Crystal, Symmetry, Case, Theory, Remark, Result
HfZrN, Cmmm, +2% uniaxial strain along [010], r2SCAN, -, lattice parameter a 7.494 Å; unit cell dimension b 7.820 Å; c lattice constant 3.263 Å; crystallographic density D_x 9.857 g cm⁻³; average nearest-neighbour interatomic distance 2.244 Å; minimum first-shell coordination distance d_min of N 2.223 Å
In₂CuCo, "P-6m2, No. 187", at 3 GPa, PW91, -, electronic density of states near the Fermi level (within about 0.2 eV) 0.691 states/eV per atom
TiHfSr₂O₆, "Amm2, No. 38", +1.5% biaxial strain in the (001) plane, MACE-MPA-0 (machine-learned potential), -, "E(ε) − E(0) 5.612 meV atom⁻¹; average in-plane normal stress (+ tensile, − compressive) 4.369 GPa"
GaTlPAs, "Pmm2, No. 25", -, HSE06, "doubtful: the step to a band edge, which was taken from another method's bands, may not hold here", calculated electronic band gap 0.00 eV
ScInO3, R-3, "+1% biaxial strain in the (0001) plane, other dimensions held", PBEsol, without LO-TO splitting, ω_max(Γ) 583 cm⁻¹
chalcopyrite zinc germanium arsenide, -, -1.5% biaxial strain in the (110) plane, PBEsol, -, "E(ε) − E(0) 4.739 meV atom⁻¹; average in-plane normal stress (+ tensile, − compressive) -2.232 GPa"
Ca₃PSb, "P3m1, No. 156", at 2 GPa, PBEsol, -, calculated electronic band gap 0.69 eV
ordered In₀.₂₅Ga₀.₇₅Se, "P3m1, No. 156", -1.5% biaxial strain in the (0001) plane, PBE+D3(BJ), -, electron effective mass m* 0.11 m₀